| Formula | Space group | System | Functional | Remark | ⁹¹Zr anisotropic hyperfine coupling constant b (A∥ = a + 2b) [MHz] |
|---|---|---|---|---|---|
| monoclinic ZrO2 | P21/c | Si on Zr's site next to a vacancy of O, charge +1, spin 1/2, on the O site with 3 Zr at a mean 2.09 Å, about C1 symmetry, nucleus: Zr with 6 O at 2.04 to 2.35 Å, 3.82 Å from the atom with the most spin | r2SCAN on HSE06 geometries | hardly checked against measurements for such a metal; this charge is never the stable one; the orbital term is left out, and may be large; the isotropic part lacks core polarization; in a test radical the isotropic part was over 25% off the all-electron value | -11.2 |
| HfZrO4 | Pc, no. 7 | point defect S_O, polar orthorhombic phase, Hf and Zr in alternate (001) planes, charge +3, spin 1/2, on the O site with 2 Hf and 1 Zr at a mean 2.11 Å, about C1 symmetry, nucleus: Zr with 7 O at 1.97 to 2.37 Å, 4.38 Å from the atom with the most spin | PBEsol on HSE06 geometries | this charge is never the stable one; the isotropic part lacks core polarization | -4.84 |